SevenNet-l3i5 (machine-learned potential) predicts that BaSr3Sn4O12 (space group Im-3m) (remark: doubtful: the cell and its end members may not have kept one structure) has a mixing energy relative to BaSnO$_3$ and SrSnO$_3$ in the Pm-3m structure of 0.682 meV atom⁻¹.